A substitutional Ti impurity at the In site in rhombohedral HgInAsSe (space group #160) (on 1 of 7 sublattice sites) was studied in r2SCAN (remark: doubtful: the run may have ended in a false, metastable or unconverged electronic or spin state), where its ΔE_sub equals -0.06 eV.